Calculations on Sr₃Ru₂O₇ (I4/mmm, #139) (uniaxially strained by -4.5% along [110], zero transverse strain) with DFT-PBEsol yield a mean distance to the nearest neighbour of 2.068 Å, a shortest distance from O to its first shell of neighbours of 1.908 Å and a longest distance from O to its first shell of neighbours of 2.009 Å.
Calculations on CTiO₄ (I4₁/amd, #141) with DFT-PBE yield a lowest optical phonon at the zone centre (negative if imaginary) of 112.8 cm⁻¹ and a mean electronic relative permittivity of 6.220.